- Mo(110) bearing 5.4 terrace Cl per nm², etch step *MoO2 + *Cl → MoO2Cl(g) (the Mo is an adatom, and takes Cl from the terrace), 1.12 nm² supercell: r²SCAN+rVV10 (remark: not checked against measurements; the initial surface has a lower form) ΔE_r to the lowest-energy adsorbed product found -0.28 eV
- β-Si3N4(0001) with 6.0 Si-H/nm² and 6.0 NH/nm², reaction N-H* + HfCl4 → N-HfCl3* + HCl, surface cell area 1.50 nm²: r²SCAN+rVV10 (remark: not checked against measurements) reaction energy to the fully separated products, referenced to the separated reactants 0.28 eV